## InGaAl4P2As4 (Cm), ε_biax = +1% in the (100) plane
PET-MAD-S 1.6+D3(BJ) (machine-learned potential) results
E(ε) − E(0): 2.178 meV per atom
mean biaxial stress (tension positive): 1.522 GPa

## orthorhombic Cu3Ge, ε_biax = +3% in the (010) plane
DFT-r2SCAN results
remark: doubtful
E(ε) − E(0): 12.30 meV per atom

## PtS (P42/mmc), -1% uniaxial strain parallel to [100]
DFT-PBEsol results
E(ε) − E(0): 0.870 meV per atom
applied uniaxial stress (σ > 0 for tension): -1.519 GPa

## SiP (P-3m1), ε_biax = +2% in the (0001) plane
r²SCAN+rVV10 results
E(ε) − E(0): 10.28 meV per atom
mean biaxial stress (tension positive): 3.925 GPa

## HfTi2SiC4 (P3m1), +1.6% biaxial strain in the (0001) plane
DFT-PBEsol results
E(ε) − E(0): 4.501 meV per atom
mean biaxial stress (tension positive): 3.444 GPa

## TiSn3S3Se5 (P3m1), -0.8% uniaxial strain parallel to [1-100]
r²SCAN+D3(BJ) results
remark: doubtful
E(ε) − E(0): 0.554 meV per atom
applied uniaxial stress (σ > 0 for tension): -0.921 GPa

## Ga2Al4PNAs4 (Cm), shear strain of +3% between the [001] and [010] directions
DFT (LDA) results
E(ε) − E(0): 2.942 meV per atom
shearing stress: 1.616 GPa

## zinc-blende ZnS, +1% uniaxial strain parallel to [110]
Stillinger-Weber (force field) results
E(ε) − E(0): 0.361 meV per atom
applied uniaxial stress (σ > 0 for tension): 0.585 GPa

## AgSn2 (Fm-3m), ε_biax = -0.8% in the (111) plane
MS-B86bl results
E(ε) − E(0): 1.121 meV per atom
mean biaxial stress (tension positive): 0.215 GPa

## Sc4PSe3 (Pm-3m), ε_biax = -1% in the (111) plane
PET-OMAD-S (machine-learned potential) results
E(ε) − E(0): 1.408 meV per atom
mean biaxial stress (tension positive): -1.204 GPa

## Zn3CdO2S2 (C2), +2% biaxial strain in the (001) plane
PET-OMAD-S+D3(BJ) (machine-learned potential) results
E(ε) − E(0): 3.975 meV per atom
mean biaxial stress (tension positive): 2.002 GPa

## GaAl5P5As (Cm), ε_biax = +1% in the (001) plane
DFT-PBEsol results
E(ε) − E(0): 2.235 meV per atom
mean biaxial stress (tension positive): 1.707 GPa

## Bi3S3O2 (I4/mmm), +2.4% biaxial strain in (001), no Poisson relaxation
r²SCAN+D3(BJ) results
E(ε) − E(0): 16.03 meV per atom
mean biaxial stress (tension positive): 4.921 GPa

## Si (Ia-3), +3% strain along [001], no Poisson relaxation
r²SCANh results
E(ε) − E(0): 9.804 meV per atom
applied uniaxial stress (σ > 0 for tension): 5.817 GPa

## CsLiI2 (P4/nmm), +3% uniaxial strain along [001], other dimensions held
GAM results
E(ε) − E(0): 1.926 meV per atom
applied uniaxial stress (σ > 0 for tension): 0.542 GPa

## Au2ZnSiS4 (Pmn21), -1.2% biaxial strain in the (001) plane
PET-OMAD-S+D3(BJ) (machine-learned potential) results
E(ε) − E(0): 1.837 meV per atom
mean biaxial stress (tension positive): -1.299 GPa